α-cristobalite SiO2(101) slab bearing 4.9 single silanols (≡Si-OH) per square nanometer of surface, band of the Hf-O stretch of OH bonded to Hf and Zr (one mode per cell) at the reacting site after the step Hf-O-H* + Zr(NMe2)4 → Hf-O-Zr(NMe2)3* + HNMe2 (earlier: HfCl4 binds at O-H and loses Cl as HCl, then H2O replaces the grafted group's Cl with OH, releasing HCl (three times)), computational cell 1.6 nm² in area / r2SCAN+rVV10 (remark: such values missed their lab check in r2SCAN+rVV10; the product may have lower forms; less sure, as it couples to atoms that were held) / harmonic normal-mode frequency 587 1/cm / harmonic frequency of the deuterated isotopologue (D replacing H) 576 1/cm